DFT results

r2SCAN+U+rVV10 run on CoK3O3I (P6_3/m) finished: energy of formation = -1.46 eV per atom
r2SCAN meta-GGA run on rhombohedral Th2Fe7 (R-3m) finished: energy of formation = 0.04 eV per atom
r2SCAN meta-GGA run on PtLaSi3 (I4mm) finished: energy of formation = -0.88 eV per atom
r2SCAN+rVV10 run on Sn2Cs3Br7 (I4/mmm) finished: energy of formation = -1.47 eV per atom
r2SCAN+U+rVV10 run on MoCoI5 (Ama2) finished: energy of formation = -0.35 eV per atom
DFT (PBE) run on NaBF4 (Cmcm) finished: energy of formation = -2.95 eV per atom [observed: formation enthalpy -1844.7 kJ/mol (298 K)]
r2SCAN meta-GGA run on Ni6Ge2B (P-62m) finished: energy of formation = -0.28 eV per atom
r2SCAN+D4 run on (As4O6)(P4O9) (R3) finished: energy of formation = -1.69 eV per atom
r2SCAN meta-GGA run on Rh5Lu (P6/mmm) finished: energy of formation = -0.28 eV per atom
DFT (PBE) run on Ti3SbH2 (P4_2/mmc) finished: energy of formation = -0.48 eV per atom
r2SCAN meta-GGA run on BaF2 (P4/nmm) finished: energy of formation = -4.14 eV per atom [observed: BaF2 (fluorite type, Fm-3m): formation enthalpy -287 kcal/mol (298 K)]
r2SCAN meta-GGA run on CmCuPO (P4/nmm) finished: energy of formation = -1.82 eV per atom